Calculated properties

Q: What does MACE-MPA-0+D3(BJ) (machine-learned potential) give for a neutral O vacancy (next to 1 Hf and 2 Sn) in HfSnO4 (I-4m2) (30-atom cell, from the pure elements)?
A: The formation energy E_f is 4.52 eV.

Q: What does MACE-MPA-0 (machine-learned potential) give for a neutral Si vacancy (next to 4 Si) in ordered Ge2.5Si2.5C (P3m1, No. 156) (36-atom supercell, elemental reference states)?
A: The formation energy E_f is 1.32 eV.